## Na2CdZnF6 (P21/c)
DFT-r2SCAN results
theoretical least direct gap: 4.14 eV

## orthorhombic CsAgCl2
r2SCAN+rVV10 results
theoretical least direct gap: 3.23 eV